Computed values

monoclinic KLa₂NbO₆ (space group C2/m, monoclinic), biaxially strained by -1% in the (001) plane; HSE; V/N 15.6 Å^3/atom
Sn3Ge5 (space group P-4m2), +1.5% biaxial strain in the (110) plane; PET-MAD-S 1.6 (machine-learned potential) (remark: without LO-TO splitting); top zone-centre optical mode 249 cm-1
trigonal Rb₂LiAlF₆ (space group P3̄m1, trigonal), biaxially strained by -1% in the (112̄0) plane; DD-PBE0+SOC; calculated bandgap 13.18 eV
rhombohedral Pb₃GeSi₆ (space group R3m, rhombohedral); PET-OMat-S (machine-learned potential); formation energy from the elements 0.36 eV per atom